Calculated properties

Cl substituting for Si at the Σ11 (113)[1-10] symmetric tilt grain boundary in fluorite CoSi2, one solute atom per 0.94 nm² / RPBE (remark: not checked against measurements) / E$_{seg}$ at the most stable segregation site, relative to a substitutional site in bulk CoSi$_{2}$ (negative if bound): -1.12 eV
layered hexagonal phase of Al$_{0.83}$Sc$_{0.17}$N with an indium cation fraction of 2.08%, constrained to stay flat, fully relaxed, single Al$_{39}$Sc$_{8}$InN$_{48}$ SQS / PBEsol (remark: not checked against measurements) / energy relative to the wurtzite phase: 120.3 meV per formula unit
*CH$_{3}$N → *CH$_{3}$ + *N on the Si/Ti-terminated Ti$_{5}$Si$_{3}$(0001) facet / RPBE//rev-vdW-DF2 (remark: not checked against measurements; the program warned about an electronic state; its magnetic state may differ from rev-vdW-DF2's) / reaction energy E$_{rxn}$, non-interacting separate adsorbates: -1.12 eV
BaAl2Si2 [I4/mmm], r2SCAN structure / LAK / v$_{F}$ (Fermi-surface average): 6.40 ×10⁵ m/s
gaseous Sn(NCO)4, name: tetrakis(isocyanato)tin / B2GP-PLYP-D3(BJ)//ωB97X-D3(BJ) (remark: not checked against measurements) / first vertical ionization energy: 11.72 eV / IE_ad: 10.97 eV / vertical electron affinity EA_v: 0.80 eV / electron affinity (adiabatic): 2.57 eV / E(neutral) − E(anion) at the anion's equilibrium geometry: 4.24 eV
wurtzite-phase Al$_{0.67}$Sc$_{0.33}$N(0001) layer between two iridium (110) contacts held at the same potential, thickness 8 cation planes, cation-ordered alloy (zigzag chains of the less abundant cation), fcc-Ir strained in plane to the ferroelectric, atomically sharp interfaces, monodomain / LDA on r2SCAN+rVV10 geometries (remark: not checked against measurements) / internal electric field along the film normal (positive along the polarization): -3.4 MV/cm
polar orthorhombic (Pca21) ZrO2 with La on 3.12% of the cation sites, Gd on 3.12% of the cation sites and compensating vacancies on 1.56% of the O sites, stress-free, one quasi-random Zr30LaGdO63 cell, uniform polarization reversal through the tetragonal structure / LDA (remark: not checked against measurements) / ferroelectric switching barrier: 33.3 meV per formula unit / relative energy of the reversed state (initial state = 0, dopants not redistributed): 25.6 meV per formula unit / P$_{sp}$ (half the switching charge along c): 49.2 μC/cm²
tetragonal tantalum monophosphide [I4$_{1}$md], suspended (001)-oriented film, 1.71 nm in thickness,, Ta-terminated upper face, dissimilar lower face, 12 atomic layers / r²SCAN (remark: magnetic here, unlike the bulk, perhaps spuriously) / separation of atomic planes 1 and 2 from the top after relaxation: 0.765 angstrom / separation of atomic planes 2 and 3 from the top after relaxation: 1.933 angstrom / separation of atomic planes 3 and 4 from the top after relaxation: 0.957 angstrom